Relaxed structures from a DFT study of Si on Hf's site next to interstitial H in HfSiO4 (I41/amd)

They can include metastable forms and reference structures, such as a clean host or a free molecule. Learned potentials proposed many of the starting structures, and made any amorphous part.

A periodic cell (HHf29O120Si31, charge +1), relaxed in DD-r2SCAN (26.9% exact exchange):
181
Lattice="9.8282 3.2761 8.9057 3.2761 -9.8282 -8.9057 -3.2761 9.8282 -8.9057" pbc="T T T"
O 0.045 1.249 -15.885
Si 0.027 0.02 -14.836
O 1.203 -3.256 -14.424
O 1.226 0.052 -13.757
Hf 3.289 0.061 -13.284
Si -0.092 3.281 -13.293
O 3.272 -2.052 -12.954
O 3.274 1.978 -12.758
O -0.039 2.063 -12.264
O -0.071 4.487 -12.24
Si 3.276 -3.256 -11.876
Hf 0.014 -0.008 -11.871
Si 3.233 3.269 -11.852
O -2.079 6.569 -11.453
O 2.066 -0.063 -11.413
O 4.501 -0.072 -11.423
O 2.074 -3.277 -10.801
O 4.484 -3.253 -10.802
O 2.035 3.266 -10.75
O 4.451 3.325 -10.774
Si 3.281 -6.554 -10.408
Si 3.287 -0.023 -10.365
Hf 6.511 3.27 -10.402
Hf -0.008 3.283 -10.342
O 6.568 -1.233 -9.96
O 0.008 1.204 -9.962
O 6.555 1.193 -9.973
O -0.006 5.372 -9.939
O 3.307 -7.749 -9.32
O 3.313 -5.36 -9.319
O 3.291 -1.222 -9.286
O 3.297 1.193 -9.312
O 3.25 5.362 -9.301
Hf 3.278 -9.825 -8.903
Hf 3.284 -3.28 -8.896
Si 0.047 -0.005 -8.908
Si 6.56 -0.022 -8.905
Hf 3.268 3.277 -8.905
Si -0.007 6.591 -8.886
O 5.354 -3.418 -8.464
O 1.217 -3.288 -8.483
O 1.198 3.288 -8.455
O 5.352 3.26 -8.491
O 7.771 3.276 -8.486
O 5.482 -6.563 -7.793
O 5.363 -0.052 -7.824
O 1.23 -0.003 -7.824
O 7.759 -0.042 -7.824
O -1.208 6.61 -7.811
O 1.197 6.624 -7.815
Hf 3.279 -6.543 -7.447
Si 6.573 -3.5 -7.409
Hf 3.288 -0.012 -7.414
Si 6.56 3.247 -7.423
Si -0.012 3.305 -7.397
Hf 3.277 6.565 -7.418
O 3.272 -4.507 -6.996
O 3.298 -2.092 -6.991
O 3.285 2.061 -7.008
O 9.851 2.094 -7.007
O 3.279 4.491 -7.007
Si 6.996 -6.577 -6.571
O 6.667 -4.862 -6.438
O 6.559 2.028 -6.361
O 6.557 4.457 -6.353
O 6.548 -2.312 -6.319
O -0.022 2.086 -6.339
O -0.015 4.526 -6.343
O -0.003 8.85 -6.324
Si 3.279 3.276 -5.955
Si 3.281 -3.297 -5.924
Hf 6.553 -0.063 -5.948
Hf 6.542 6.537 -5.944
Hf -0.003 6.627 -5.934
O 2.06 -0.012 -5.521
O 4.484 -0.036 -5.527
O 8.618 -0.019 -5.523
O 8.629 6.521 -5.54
O 2.065 6.587 -5.528
O 4.482 6.566 -5.532
O 4.477 -6.427 -5.399
H 5.151 -5.825 -5.012
O 4.491 -3.36 -4.857
O 2.071 -3.277 -4.861
O 8.606 -3.313 -4.869
O 2.067 3.278 -4.89
O 4.486 3.272 -4.884
O 8.636 3.271 -4.88
O 2.069 9.86 -4.869
Si 3.274 -0.017 -4.462
Hf -0.011 3.3 -4.459
Hf 6.568 3.255 -4.472
Si 3.274 6.571 -4.464
Hf 6.555 -3.318 -4.377
Si 9.824 -0.005 -4.45
O 6.548 -1.226 -4.054
O 6.55 1.183 -4.056
O -0.021 1.209 -4.044
O 6.553 5.339 -4.042
O 0.002 5.368 -4.042
O 6.561 7.752 -4.041
O 6.399 -5.297 -3.92
O 9.705 -5.351 -3.441
O 3.271 -1.218 -3.388
O 9.826 -1.218 -3.389
O 3.276 1.197 -3.41
O 9.825 1.202 -3.383
O 3.273 5.356 -3.412
O 3.28 7.772 -3.39
Hf 9.819 -3.286 -2.976
Si 6.551 -0.016 -2.979
Hf 3.276 3.278 -3.038
Si 6.548 6.546 -2.97
Hf 3.272 9.833 -2.976
Hf 3.263 -3.272 -2.945
O 11.891 -3.278 -2.553
O 1.202 3.279 -2.58
O 5.346 3.269 -2.559
O 7.771 3.264 -2.587
O 5.338 9.833 -2.552
O 7.75 -3.258 -2.529
O 5.323 -3.209 -2.512
O 1.186 -0.009 -1.9
O 5.344 -0.008 -1.908
O 7.759 -0.02 -1.91
O 5.338 6.552 -1.904
O 7.747 6.553 -1.89
Si 6.54 -3.261 -1.46
Hf 3.271 0 -1.5
Hf 9.831 -0.009 -1.483
Si 6.574 3.275 -1.518
Hf 3.272 6.559 -1.498
Si 6.543 9.836 -1.479
O 9.837 -4.493 -1.087
O 9.836 -2.077 -1.068
O 3.25 -2.036 -1.05
O 3.239 2.067 -1.148
O 9.831 2.06 -1.058
O 3.245 4.486 -1.143
O 6.561 -2.056 -0.393
O 6.615 2.073 -0.442
O 6.609 4.48 -0.443
O 6.552 8.629 -0.409
O 6.541 11.043 -0.408
Si 3.244 3.274 -0.129
Si 9.839 -3.29 -0.009
Hf 6.56 0.003 -0.006
Hf 6.549 6.559 -0.007
O 8.627 0.003 0.416
O 2.079 0.132 0.434
O 4.489 0.113 0.408
O 4.488 6.435 0.415
O 8.612 6.562 0.433
O 4.553 3.265 0.882
O 8.637 -3.292 1.067
O 11.057 -3.291 1.055
O 8.671 3.28 1.082
Hf 6.676 3.28 1.41
Si 9.833 -0.002 1.487
Si 3.298 0.207 1.491
Hf 6.552 9.834 1.496
O 6.551 -1.183 1.898
O 6.549 1.233 1.891
O 6.543 5.328 1.892
O 6.539 7.751 1.901
O 3.398 1.557 2.474
O 9.834 -1.213 2.553
O 9.824 1.21 2.554
Si 6.55 0.023 2.965
Hf 9.825 3.282 2.994
Si 6.539 6.54 2.966
O 5.164 3.27 3.262
O 7.64 3.275 3.36
O 7.758 0.015 4.033
O 7.745 6.548 4.037
Si 6.395 3.272 4.396
Hf 9.825 -0.003 4.452
O 9.799 2.077 4.86
O 6.435 2.075 5.479
Si 9.801 3.28 5.937
O 8.587 3.287 6.992

A periodic cell (HHf29O120Si31, charge -1), relaxed in DD-r2SCAN (26.9% exact exchange):
181
Lattice="9.8282 3.2761 8.9057 3.2761 -9.8282 -8.9057 -3.2761 9.8282 -8.9057" pbc="T T T"
O -0.053 1.182 -15.933
Si 0.009 0.003 -14.842
O 1.214 -3.284 -14.423
O 1.231 0.038 -13.787
Si -0.095 3.272 -13.354
Hf 3.289 0.008 -13.302
O 3.277 -2.078 -12.941
O 3.379 1.988 -12.851
O -0.056 2.068 -12.265
O -0.037 4.476 -12.265
Si 3.279 -3.282 -11.871
Hf 0.005 0.012 -11.876
Si 3.283 3.266 -11.891
O -2.067 6.555 -11.461
O 4.497 -0.067 -11.433
O 2.073 -0.034 -11.442
O 2.07 -3.262 -10.809
O 4.488 -3.287 -10.809
O 2.064 3.215 -10.802
O 4.481 3.239 -10.771
Si 3.254 -6.558 -10.385
Si 3.283 -0.023 -10.375
Hf 0.006 3.275 -10.399
Hf 6.527 3.273 -10.386
O 6.566 -1.201 -9.966
O 0.017 1.202 -9.969
O 6.552 1.208 -9.989
O -0.002 5.343 -9.962
O 3.194 -7.79 -9.362
O 3.219 -5.33 -9.352
O 3.28 -1.223 -9.304
O 3.275 1.187 -9.316
O 3.262 5.34 -9.334
Hf 3.283 -3.298 -8.897
Si 0.041 -0.007 -8.914
Si 6.562 0.016 -8.906
Hf 3.269 3.266 -8.929
Si -0.007 6.554 -8.905
O 1.205 -3.259 -8.489
O 5.356 -3.276 -8.501
O 1.201 3.277 -8.489
O 5.338 3.278 -8.48
O 7.747 3.258 -8.498
O 5.205 -6.616 -8.033
O 5.347 0.049 -7.852
O 7.777 0.045 -7.852
O 1.226 -0.008 -7.83
O -1.208 6.55 -7.83
O 1.199 6.566 -7.834
Hf 3.299 -6.555 -7.369
Si 6.566 -3.217 -7.416
Hf 3.301 -0.005 -7.421
Si -0.005 3.272 -7.423
Si 6.548 3.278 -7.42
Hf 3.27 6.54 -7.432
O 3.243 -4.466 -7.02
O 3.289 -2.061 -6.991
O 3.265 2.065 -7.007
O 9.852 2.06 -6.993
O 3.264 4.481 -7.007
O 6.529 -1.945 -6.435
O 0.005 2.06 -6.357
O -0.002 4.48 -6.355
O 6.54 4.482 -6.352
O 6.648 -4.338 -6.318
O 6.559 2.081 -6.344
O -0.014 8.637 -6.344
Si 7.149 -7.021 -6.212
Si 3.276 -3.279 -5.935
Hf 0.032 -0.001 -5.924
Hf 6.56 0.012 -5.926
Si 3.27 3.272 -5.942
Hf -0.004 6.549 -5.934
Hf 6.513 6.553 -5.95
H 6.089 -6.263 -5.737
O 4.274 -6.588 -5.57
O 2.075 -0.004 -5.516
O 4.486 0.018 -5.521
O 8.635 0.003 -5.524
O 4.453 6.544 -5.529
O 2.051 6.55 -5.514
O 8.457 6.566 -5.429
O 2.06 -3.278 -4.874
O 4.469 -3.275 -4.857
O 8.65 -3.231 -4.851
O 2.066 3.271 -4.867
O 4.478 3.269 -4.873
O 8.634 3.271 -4.862
O 2.082 9.811 -4.863
Hf 6.559 -3.355 -4.496
Si 3.284 -0.003 -4.454
Si 9.835 0.003 -4.451
Hf 6.554 3.279 -4.46
Hf -0.002 3.274 -4.447
Si 3.26 6.544 -4.448
O 6.56 -1.212 -4.059
O 0.007 1.2 -4.037
O 6.567 1.213 -4.022
O -0.001 5.34 -4.035
O 6.496 5.332 -4.022
O 6.488 7.769 -4.018
O 6.583 -5.219 -3.801
O 9.778 -5.359 -3.431
O 3.271 -1.205 -3.383
O 9.851 -1.199 -3.379
O 3.275 1.205 -3.39
O 9.833 1.215 -3.391
O 3.266 5.337 -3.381
O 3.28 7.751 -3.381
Hf 3.292 -3.287 -2.97
Hf 9.815 -3.269 -2.977
Si 6.563 -0.023 -2.983
Hf 3.28 3.273 -2.971
Si 6.531 6.548 -2.97
Hf 3.285 9.812 -2.96
O 11.897 -3.28 -2.583
O 5.351 3.261 -2.566
O 5.317 -3.215 -2.517
O 7.788 -3.207 -2.516
O 1.212 3.271 -2.53
O 7.768 3.283 -2.549
O 5.347 9.842 -2.545
O 1.206 0.001 -1.894
O 5.356 -0.01 -1.91
O 7.767 -0.015 -1.903
O 5.336 6.545 -1.89
O 7.739 6.546 -1.899
Si 6.552 -3.273 -1.497
Hf 3.282 -0.004 -1.502
Hf 9.842 -0.007 -1.486
Si 6.552 3.268 -1.501
Hf 3.275 6.551 -1.466
Si 6.56 9.84 -1.483
O 9.836 -4.486 -1.082
O 3.246 -2.061 -1.056
O 9.856 -2.066 -1.063
O 3.334 2.059 -1.092
O 9.836 2.064 -1.069
O 3.349 4.477 -1.053
O 6.55 -2.078 -0.401
O 6.569 2.066 -0.421
O 6.533 4.463 -0.409
O 6.558 8.628 -0.419
O 6.569 11.044 -0.414
Hf 13.09 -6.536 0.005
Si 9.839 -3.282 -0.003
Hf 6.571 -0.029 -0.018
Si 3.21 3.256 -0.016
Hf 6.54 6.565 -0.012
O 2.082 0.048 0.439
O 4.504 -0.039 0.392
O 8.624 0.003 0.414
O 8.611 6.533 0.421
O 4.488 6.599 0.395
O 8.605 -3.283 1.042
O 11.02 -3.284 1.086
O 4.433 3.15 1.115
O 8.654 3.273 1.058
Hf 6.654 3.27 1.429
Si 3.313 -0.034 1.461
Si 9.83 0.006 1.485
Hf 6.551 9.831 1.486
O 6.556 -1.214 1.901
O 6.56 1.199 1.888
O 6.524 5.313 1.91
O 6.558 7.744 1.888
O 3.486 1.204 2.526
O 9.824 1.217 2.549
O 9.808 -1.197 2.553
Si 6.563 -0.01 2.968
Si 6.551 6.542 2.963
O 5.371 3.11 3.327
O 7.756 3.281 3.367
O 7.766 0.006 4.036
O 7.774 6.532 4.013
Si 6.567 3.242 4.449
Hf 9.834 -0.009 4.458
O 9.832 2.07 4.866
O 6.556 2.049 5.511
Si 9.826 3.272 5.944
O 8.604 3.258 6.987

A periodic cell (HHf29O120Si31, charge +2, net moment 1 μB), relaxed in r2SCAN:
181
Lattice="9.8719 3.2906 8.956 3.2906 -9.8719 -8.956 -3.2906 9.8719 -8.956" pbc="T T T"
O 0.045 1.256 -15.972
Si 0.026 0.017 -14.92
O 1.212 -3.271 -14.509
O 1.24 0.046 -13.84
Hf 3.307 0 -13.383
Si -0.097 3.296 -13.375
O 3.284 -2.063 -13.023
O 3.248 2.006 -12.815
O -0.017 2.07 -12.344
O -0.063 4.508 -12.315
Si 3.289 -3.284 -11.94
Hf 0.002 -0.009 -11.943
Si 3.254 3.305 -11.871
O 2.085 -0.021 -11.498
O 4.518 -0.04 -11.506
O -2.084 6.594 -11.518
O 2.079 -3.295 -10.86
O 4.503 -3.272 -10.86
O 2.038 3.291 -10.806
O 4.479 3.309 -10.813
Si 3.297 -6.586 -10.466
Hf 6.561 3.285 -10.452
Si 3.309 -0.009 -10.424
Hf -0.032 3.297 -10.398
O 6.588 -1.238 -10.017
O 0.011 1.215 -10.025
O 6.587 1.202 -10.031
O -0.005 5.389 -10.003
O 3.32 -7.789 -9.37
O 3.324 -5.384 -9.369
O 3.304 -1.225 -9.353
O 3.307 1.212 -9.363
O 3.272 5.374 -9.363
Si 0.052 -0.002 -8.96
Si 6.587 -0.019 -8.955
Hf -3.285 9.87 -8.952
Hf 3.294 -3.297 -8.95
Hf 3.287 3.293 -8.919
Si -0.005 6.614 -8.939
O 5.368 -3.43 -8.507
O 1.224 -3.3 -8.533
O 1.203 3.299 -8.506
O 5.377 3.279 -8.532
O 7.81 3.297 -8.535
O 1.24 0 -7.867
O 5.38 -0.042 -7.867
O 7.793 -0.039 -7.866
O -1.214 6.632 -7.858
O 1.204 6.639 -7.858
O 5.51 -6.598 -7.825
Hf 3.268 -6.581 -7.498
Si 6.594 3.271 -7.461
Hf 3.288 6.599 -7.454
Si 6.592 -3.508 -7.445
Hf 3.301 -0.012 -7.449
Si -0.014 3.31 -7.44
O 3.281 -4.534 -7.037
O 3.314 -2.098 -7.037
O 3.3 2.071 -7.042
O 9.891 2.099 -7.049
O 3.29 4.514 -7.043
Si 7.012 -6.609 -6.602
O 6.667 -4.874 -6.434
O 6.576 -2.306 -6.353
O 6.593 2.044 -6.392
O -0.024 2.087 -6.372
O -0.018 4.538 -6.378
O 6.587 4.486 -6.382
O -0.001 8.871 -6.358
Si 3.294 -3.311 -5.963
Hf 6.583 -0.039 -5.986
Si 3.293 3.292 -5.978
Hf -0.006 6.627 -5.977
Hf 6.559 6.571 -5.973
O 2.069 -0.015 -5.554
O 4.508 -0.033 -5.561
O 8.653 -0.019 -5.555
O 8.65 6.547 -5.566
O 2.065 6.618 -5.559
O 4.495 6.598 -5.563
O 4.492 -6.452 -5.471
H 4.966 -5.615 -5.318
O 4.525 -3.411 -4.901
O 2.084 -3.285 -4.884
O 8.643 -3.32 -4.896
O 2.072 3.292 -4.91
O 4.508 3.288 -4.903
O 8.676 3.287 -4.901
O 2.07 9.906 -4.9
Si 3.291 -0.018 -4.486
Si 9.869 -0.004 -4.476
Hf -0.011 3.305 -4.481
Hf 6.594 3.279 -4.492
Si 3.28 6.602 -4.485
Hf 6.599 -3.28 -4.413
O 6.572 -1.222 -4.074
O -0.019 1.212 -4.067
O 6.578 1.199 -4.079
O 0 5.386 -4.069
O 6.571 5.364 -4.062
O 6.581 7.793 -4.063
O 6.495 -5.301 -3.891
O 9.744 -5.372 -3.449
O 3.3 -1.231 -3.409
O 9.87 -1.223 -3.405
O 3.29 1.202 -3.423
O 9.876 1.212 -3.403
O 3.284 5.38 -3.424
O 3.285 7.812 -3.405
Hf 3.27 -3.288 -2.965
Hf 9.87 -3.297 -2.991
Si 6.579 -0.001 -2.991
Hf 3.29 3.293 -3.05
Si 6.567 6.579 -2.984
Hf 3.297 9.879 -2.993
O 11.943 -3.297 -2.568
O 1.21 3.291 -2.595
O 5.367 3.286 -2.572
O 7.807 3.287 -2.6
O 5.361 9.878 -2.568
O 5.354 -3.25 -2.544
O 7.791 -3.255 -2.547
O 1.199 -0.015 -1.908
O 5.366 -0.003 -1.911
O 7.797 -0.012 -1.919
O 5.355 6.586 -1.905
O 7.78 6.582 -1.902
Si 6.575 -3.277 -1.469
Hf 3.287 0 -1.508
Hf 9.874 -0.01 -1.492
Si 6.601 3.293 -1.523
Hf 3.284 6.587 -1.504
Si 6.573 9.878 -1.486
O 3.256 2.072 -1.151
O 9.871 -4.514 -1.093
O 9.878 -2.083 -1.075
O 3.277 -2.048 -1.061
O 9.89 2.074 -1.075
O 3.258 4.508 -1.145
O 6.576 -2.065 -0.398
O 6.644 2.083 -0.44
O 6.636 4.505 -0.439
O 6.578 8.663 -0.409
O 6.572 11.092 -0.407
Si 3.26 3.288 -0.126
Si 9.871 -3.303 -0.008
Hf 6.59 0.007 -0.005
Hf 6.57 6.588 -0.002
O 8.663 0.007 0.414
O 2.086 0.127 0.44
O 4.511 0.118 0.418
O 4.504 6.457 0.429
O 8.645 6.587 0.432
O 4.574 3.281 0.903
O 8.662 -3.302 1.075
O 11.095 -3.307 1.065
O 8.71 3.294 1.085
Hf 6.71 3.296 1.419
Si 9.876 -0.001 1.495
Si 3.309 0.2 1.504
Hf 6.58 9.876 1.504
O 6.58 -1.189 1.906
O 6.577 1.243 1.901
O 6.568 5.348 1.906
O 6.571 7.786 1.909
O 3.402 1.548 2.528
O 9.877 -1.218 2.57
O 9.867 1.219 2.571
Si 6.58 0.025 2.981
Hf 9.869 3.294 3.013
Si 6.572 6.569 2.983
O 5.163 3.283 3.305
O 7.669 3.292 3.378
O 7.791 0.017 4.061
O 7.782 6.576 4.065
Si 6.421 3.289 4.427
Hf 9.868 -0.002 4.475
O 9.844 2.082 4.886
O 6.46 2.083 5.515
Si 9.851 3.291 5.972
O 8.629 3.299 7.035

A periodic cell (HHf29O120Si31, charge +1), relaxed in r2SCAN:
181
Lattice="9.8719 3.2906 8.956 3.2906 -9.8719 -8.956 -3.2906 9.8719 -8.956" pbc="T T T"
O 0.047 1.257 -15.976
Si 0.027 0.021 -14.919
O 1.21 -3.27 -14.508
O 1.233 0.052 -13.833
Hf 3.304 0.061 -13.36
Si -0.092 3.295 -13.369
O 3.287 -2.059 -13.03
O 3.29 1.984 -12.832
O -0.04 2.07 -12.331
O -0.072 4.509 -12.307
Si 3.29 -3.271 -11.944
Hf 0.014 -0.008 -11.938
Si 3.247 3.282 -11.918
O 2.073 -0.064 -11.479
O 4.523 -0.074 -11.49
O -2.086 6.598 -11.519
O 2.08 -3.291 -10.86
O 4.505 -3.268 -10.862
O 2.043 3.28 -10.809
O 4.473 3.341 -10.834
Si 3.295 -6.583 -10.467
Hf 6.541 3.285 -10.46
Si 3.302 -0.023 -10.425
Hf -0.008 3.298 -10.401
O 6.598 -1.24 -10.018
O 0.007 1.211 -10.021
O 6.584 1.201 -10.031
O -0.006 5.393 -9.997
O 3.319 -7.785 -9.371
O 3.325 -5.381 -9.37
O 3.312 1.201 -9.363
O 3.265 5.384 -9.352
O 3.306 -1.23 -9.337
Hf 3.293 -9.869 -8.953
Si 0.047 -0.006 -8.959
Si 6.59 -0.021 -8.955
Hf 3.282 3.292 -8.955
Hf 3.298 -3.294 -8.946
Si -0.007 6.619 -8.936
O 5.375 -3.429 -8.515
O 1.224 -3.303 -8.533
O 1.206 3.302 -8.505
O 5.374 3.275 -8.541
O 7.808 3.292 -8.535
O 5.384 -0.052 -7.866
O 1.237 -0.003 -7.867
O 7.796 -0.041 -7.866
O -1.216 6.638 -7.854
O 1.204 6.653 -7.857
O 5.498 -6.591 -7.839
Hf 3.292 -6.572 -7.489
Si 6.601 -3.511 -7.452
Hf 3.303 -0.012 -7.456
Si 6.589 3.262 -7.465
Hf 3.291 6.595 -7.461
Si -0.012 3.319 -7.439
O 3.287 -4.528 -7.038
O 3.311 -2.099 -7.033
O 3.3 2.068 -7.049
O 9.894 2.102 -7.048
O 3.293 4.513 -7.049
Si 7.028 -6.606 -6.603
O 6.697 -4.876 -6.468
O 6.576 -2.316 -6.354
O 6.587 2.035 -6.395
O -0.021 2.093 -6.373
O -0.014 4.547 -6.377
O 6.586 4.48 -6.387
O -0.004 8.884 -6.358
Si 3.296 -3.311 -5.958
Hf 6.582 -0.062 -5.982
Si 3.294 3.29 -5.988
Hf 6.57 6.567 -5.977
Hf -0.003 6.656 -5.968
Hf -0.002 0.006 -5.945
O 2.067 -0.012 -5.555
O 4.506 -0.036 -5.56
O 8.654 -0.02 -5.556
O 2.072 6.617 -5.562
O 4.504 6.595 -5.565
O 8.665 6.55 -5.573
O 4.501 -6.457 -5.43
H 5.182 -5.852 -5.033
O 4.513 -3.372 -4.883
O 2.078 -3.292 -4.887
O 8.643 -3.328 -4.895
O 2.074 3.292 -4.916
O 4.508 3.286 -4.909
O 8.672 3.285 -4.906
O 2.077 9.904 -4.894
Si 3.288 -0.018 -4.487
Si 9.868 -0.005 -4.475
Hf -0.011 3.314 -4.484
Hf 6.597 3.27 -4.497
Si 3.288 6.601 -4.489
Hf 6.584 -3.333 -4.404
O 6.577 -1.234 -4.078
O -0.021 1.216 -4.069
O 6.579 1.19 -4.081
O 0.002 5.389 -4.067
O 6.582 5.361 -4.067
O 6.589 7.789 -4.066
O 6.426 -5.322 -3.947
O 9.752 -5.373 -3.456
O 3.285 -1.226 -3.406
O 9.869 -1.225 -3.406
O 3.291 1.204 -3.428
O 9.868 1.209 -3.4
O 3.287 5.378 -3.43
O 3.295 7.808 -3.408
Hf 3.29 3.293 -3.055
Hf 3.277 -3.286 -2.962
Hf 9.863 -3.3 -2.993
Si 6.58 -0.016 -2.996
Si 6.577 6.575 -2.987
Hf 3.287 9.876 -2.993
O 11.941 -3.293 -2.57
O 1.209 3.293 -2.597
O 5.368 3.283 -2.575
O 7.807 3.278 -2.604
O 5.36 9.877 -2.568
O 7.786 -3.274 -2.546
O 5.344 -3.224 -2.529
O 1.194 -0.008 -1.909
O 5.365 -0.008 -1.917
O 7.796 -0.02 -1.919
O 5.359 6.58 -1.913
O 7.783 6.582 -1.898
Si 6.569 -3.276 -1.469
Hf 3.285 -0.001 -1.509
Hf 9.874 -0.009 -1.492
Si 6.603 3.29 -1.526
Hf 3.287 6.589 -1.506
Si 6.572 9.88 -1.488
O 3.254 2.074 -1.157
O 3.26 4.508 -1.152
O 9.88 -4.514 -1.095
O 9.879 -2.084 -1.076
O 3.264 -2.043 -1.058
O 9.874 2.067 -1.066
O 6.59 -2.063 -0.394
O 6.645 2.08 -0.442
O 6.639 4.502 -0.443
O 6.581 8.665 -0.409
O 6.57 11.094 -0.408
Si 3.256 3.289 -0.13
Si 9.882 -3.304 -0.009
Hf 6.589 0.003 -0.006
Hf 6.578 6.589 -0.007
O 8.664 0.003 0.416
O 2.086 0.129 0.433
O 4.511 0.111 0.408
O 4.51 6.468 0.415
O 8.648 6.592 0.433
O 4.574 3.28 0.89
O 8.673 -3.306 1.075
O 11.107 -3.305 1.063
O 8.708 3.295 1.089
Hf 6.707 3.294 1.418
Si 9.877 -0.002 1.496
Si 3.311 0.204 1.499
Hf 6.581 9.878 1.505
O 6.58 -1.19 1.906
O 6.579 1.24 1.899
O 6.573 5.35 1.9
O 6.569 7.787 1.909
O 3.412 1.558 2.495
O 9.878 -1.22 2.57
O 9.867 1.218 2.57
Si 6.579 0.022 2.982
Si 6.568 6.569 2.982
O 5.19 3.285 3.282
O 7.679 3.289 3.378
O 7.795 0.015 4.058
O 7.782 6.578 4.061
Si 6.428 3.286 4.423
Hf 9.869 -0.003 4.478
O 9.843 2.084 4.885
O 6.466 2.082 5.513
Si 9.845 3.295 5.971
O 8.623 3.301 7.033

A periodic cell (HHf29O120Si31, charge -1), relaxed in r2SCAN:
181
Lattice="9.8719 3.2906 8.956 3.2906 -9.8719 -8.956 -3.2906 9.8719 -8.956" pbc="T T T"
O -0.053 1.19 -16.024
Si 0.01 0.003 -14.926
O 1.222 -3.299 -14.507
O 1.239 0.039 -13.863
Hf 3.304 0.009 -13.377
Si -0.095 3.287 -13.43
O 3.292 -2.084 -13.016
O 3.388 1.993 -12.92
O -0.053 2.075 -12.333
O -0.035 4.498 -12.333
Si 3.297 3.28 -11.957
Si 3.293 -3.296 -11.938
Hf 0.006 0.012 -11.944
O 4.52 -0.069 -11.499
O 2.08 -0.036 -11.508
O -2.075 6.583 -11.528
O 2.077 -3.275 -10.868
O 4.51 -3.301 -10.868
O 2.071 3.232 -10.86
O 4.502 3.255 -10.831
Hf 0.006 3.29 -10.457
Si 3.269 -6.587 -10.444
Si 3.298 -0.024 -10.434
Hf 6.556 3.288 -10.445
O 6.595 -1.209 -10.023
O 0.017 1.209 -10.027
O 6.581 1.216 -10.048
O -0.003 5.365 -10.021
O 3.209 -7.827 -9.413
O 3.233 -5.352 -9.404
O 3.295 -1.23 -9.354
O 3.29 1.196 -9.368
O 3.276 5.362 -9.385
Si 0.042 -0.007 -8.965
Si 6.591 0.016 -8.956
Hf 3.283 3.281 -8.978
Si -0.007 6.583 -8.955
Hf 3.298 -3.313 -8.947
O 1.213 -3.274 -8.539
O 5.377 -3.293 -8.55
O 1.208 3.292 -8.539
O 5.36 3.292 -8.53
O 7.783 3.272 -8.547
O 5.227 -6.642 -8.073
O 1.234 -0.007 -7.873
O 7.814 0.046 -7.895
O 5.369 0.051 -7.896
O -1.216 6.578 -7.873
O 1.207 6.594 -7.877
Si 6.595 -3.232 -7.457
Hf 3.316 -0.005 -7.463
Si -0.005 3.286 -7.465
Si 6.577 3.293 -7.462
Hf 3.285 6.569 -7.474
Hf 3.315 -6.583 -7.411
O 3.257 -4.488 -7.062
O 3.305 -2.068 -7.032
O 3.28 2.073 -7.049
O 9.896 2.067 -7.034
O 3.279 4.503 -7.048
O 6.558 -1.951 -6.471
O 6.676 -4.362 -6.351
O 0.005 2.067 -6.392
O 6.588 2.088 -6.378
O -0.002 4.502 -6.389
O 6.569 4.504 -6.386
O -0.014 8.672 -6.379
Si 7.178 -7.048 -6.252
Si 3.291 -3.293 -5.968
Hf 0.034 -0.001 -5.957
Hf 6.59 0.011 -5.959
Si 3.284 3.286 -5.976
Hf -0.004 6.578 -5.968
Hf 6.541 6.582 -5.984
H 6.109 -6.296 -5.764
O 4.296 -6.613 -5.605
O 4.508 0.019 -5.554
O 8.672 0.003 -5.557
O 4.475 6.574 -5.562
O 2.082 -0.004 -5.55
O 2.058 6.58 -5.546
O 8.491 6.594 -5.46
O 2.067 -3.294 -4.899
O 4.491 -3.29 -4.883
O 8.686 -3.246 -4.876
O 2.073 3.286 -4.893
O 4.5 3.283 -4.899
O 8.671 3.287 -4.888
O 2.09 9.854 -4.888
Hf 6.588 -3.372 -4.521
Si 3.3 -0.003 -4.479
Si 9.879 0.003 -4.476
Hf -0.003 3.289 -4.472
Hf 6.583 3.293 -4.485
Si 3.274 6.573 -4.473
O 6.589 -1.22 -4.084
O 0.008 1.207 -4.061
O -0.001 5.361 -4.06
O 6.597 1.22 -4.047
O 6.523 5.353 -4.046
O 6.516 7.805 -4.041
O 6.61 -5.242 -3.828
O 9.821 -5.38 -3.448
O 3.286 -1.212 -3.401
O 9.895 -1.206 -3.397
O 3.29 1.212 -3.407
O 9.876 1.223 -3.408
O 3.281 5.358 -3.399
O 3.296 7.788 -3.397
Hf 3.307 -3.301 -2.986
Hf 9.858 -3.283 -2.994
Si 6.592 -0.024 -3
Hf 3.294 3.287 -2.989
Si 6.56 6.577 -2.987
Hf 3.299 9.855 -2.977
O 11.948 -3.295 -2.599
O 5.373 3.275 -2.582
O 7.804 3.298 -2.565
O 5.369 9.887 -2.561
O 5.338 -3.23 -2.532
O 7.824 -3.222 -2.531
O 1.219 3.286 -2.547
O 1.213 0.001 -1.903
O 5.378 -0.011 -1.919
O 7.804 -0.015 -1.912
O 5.358 6.575 -1.898
O 7.776 6.574 -1.908
Si 6.581 -3.288 -1.505
Hf 3.297 -0.005 -1.511
Hf 9.886 -0.007 -1.494
Si 6.581 3.282 -1.509
Hf 3.289 6.581 -1.474
Si 6.589 9.883 -1.492
O 9.88 -4.508 -1.09
O 3.26 -2.068 -1.064
O 9.9 -2.073 -1.07
O 3.346 2.066 -1.101
O 9.879 2.071 -1.077
O 3.363 4.499 -1.063
O 6.58 -2.085 -0.402
O 6.598 2.073 -0.422
O 6.562 4.485 -0.41
O 6.587 8.664 -0.42
O 6.598 11.095 -0.414
Hf 13.149 -6.564 0.005
Si 9.883 -3.296 -0.002
Hf 6.6 -0.029 -0.018
Si 3.222 3.271 -0.018
Hf 6.569 6.594 -0.012
O 2.089 0.048 0.439
O 4.526 -0.039 0.392
O 8.66 0.002 0.414
O 4.51 6.625 0.396
O 8.647 6.562 0.422
O 8.642 -3.297 1.049
O 11.072 -3.298 1.094
O 4.456 3.168 1.118
O 8.691 3.288 1.066
Hf 6.686 3.285 1.436
Si 3.327 -0.036 1.468
Si 9.874 0.005 1.493
Hf 6.581 9.875 1.495
O 6.585 -1.221 1.91
O 6.591 1.206 1.897
O 6.554 5.334 1.918
O 6.586 7.781 1.896
O 3.5 1.208 2.543
O 9.851 -1.205 2.569
O 9.868 1.225 2.565
Si 6.592 -0.009 2.985
Si 6.58 6.571 2.98
O 5.396 3.128 3.343
O 7.795 3.296 3.385
O 7.81 6.561 4.037
O 7.803 0.007 4.061
Hf 9.878 -0.01 4.483
Si 6.597 3.257 4.475
O 9.877 2.077 4.892
O 6.583 2.056 5.544
Si 9.87 3.286 5.977
O 8.64 3.273 7.028
